Simulation summary

hafnon (hafnium silicate), N_O–Y_Hf complex, charge 0, spin 1, about Cs symmetry, nucleus: Y with 7 O at 2.19 to 2.38 Å and 1 N at 2.68 Å, part of the defect, 2.68 Å from the atom with the most spin / r2SCAN on HSE06 geometries / net spin on the atom (in its Voronoi cell): 0.012 electrons
zinc-blende gallium phosphide, N_P–V_P complex, charge 0, spin 1/2, about C1 symmetry, nucleus: P with 4 Ga at 2.34 to 2.44 Å, 2.44 Å from the atom with the most spin / r2SCAN on HSE06 geometries (remark: this charge is never the stable one) / net spin on the atom (in its Voronoi cell): 0.068 electrons
diamond (carbon), Al_C–B_C complex, charge -1, spin 1/2, about C3v symmetry, nucleus: C with 1 B at 1.54 Å and 3 C at 1.54 Å, 1.54 Å from the atom with the most spin, mean of 3 alike / r2SCAN on HSE06 geometries / net spin on the atom (in its Voronoi cell): 0.014 electrons
monoclinic hafnia, C_O–Lu_Hf complex, charge +2, spin 1/2, on the O site with 3 Hf at a mean 2.08 Å, about C1 symmetry, nucleus: Hf with 6 O at 2.06 to 2.22 Å and 1 C at 2.30 Å, 2.3 Å from the atom with the most spin / r2SCAN on HSE06 geometries / net spin on the atom (in its Voronoi cell): 0.096 electrons
diamond cubic silicon, Zn_Si–Co_i complex, charge 0, spin 1/2, about Cs symmetry, nucleus: Si with 4 Si at 2.33 to 2.39 Å and 1 Co at 2.46 Å, 2.46 Å from the atom with the most spin / DD-PBE0 on HSE06 geometries (remark: the ground state is unsure; may be spin-contaminated) / net spin on the atom (in its Voronoi cell): 0.002 electrons
zincite (zinc oxide), Ag_Zn–Sn_Zn complex, charge +2, spin 1/2, about C1 symmetry, nucleus: Zn with 4 O at 1.94 to 2.00 Å, 3.05 Å from the atom with the most spin / HSE06 / net spin on the atom (in its Voronoi cell): 0.009 electrons / net s spin on the atom (in its PAW sphere): -0.002 electrons / net p spin on the atom (in its PAW sphere): -0.001 electrons / net d spin on the atom (in its PAW sphere): 0.010 electrons
β-Ga2O3 (C2/m), Mo on Ga's site, charge +1, spin 1, on the Ga site with 6 O at a mean 2.00 Å, about C1 symmetry, nucleus: Ga with 4 O at 1.82 to 1.87 Å, 3.4 Å from the atom with the most spin / r2SCAN on HSE06 geometries / net spin on the atom (in its Voronoi cell): 0.006 electrons
3C-silicon carbide, Al_Si–C_Si complex, 3C polytype, charge 0, spin 1/2, about Cs symmetry, nucleus: Si with 4 C at 1.86 to 1.94 Å, 1.94 Å from the atom with the most spin, mean of 2 alike / DD-PBE0 on HSE06 geometries / net spin on the atom (in its Voronoi cell): 0.006 electrons
α-quartz silica (P3221), Zr_Si–Zr_Si complex, charge +1, spin 1/2, about C1 symmetry, nucleus: Si with 4 O at 1.60 to 1.62 Å, 3.26 Å from the atom with the most spin / r2SCAN on HSE06 geometries / net spin on the atom (in its Voronoi cell): 0.000 electrons
ordered Hf0.5Zr0.5O2 (Pc), Si_Hf–W_Hf complex, polar orthorhombic phase, Hf and Zr in alternate (001) planes, charge 0, spin 1, about C1 symmetry, nucleus: O with 1 W at 2.08 Å, 2 Zr at 2.15 to 2.23 Å and 1 Hf at 2.24 Å, 2.08 Å from the atom with the most spin / r2SCAN on HSE06 geometries / net spin on the atom (in its Voronoi cell): 0.065 electrons
zinc-blende Si0.5Ge0.5, point defect Ag_Si, an ordered alloy, charge -2, spin 1/2, about C1 symmetry, nucleus: Si with 4 Ge at 2.40 to 2.41 Å, 6.01 Å from the atom with the most spin / r2SCAN on HSE06 geometries / net spin on the atom (in its Voronoi cell): 0.038 electrons
tetragonal SrTiO3 (I4/mcm), Re on Ti's site, charge +1, spin 1, about C1 symmetry, nucleus: Re with 6 O at 1.91 to 2.00 Å, part of the defect and with the most spin / PBEsol on HSE06 geometries (remark: some of the distortion may be the host's own) / net spin on the atom (in its Voronoi cell): 0.987 electrons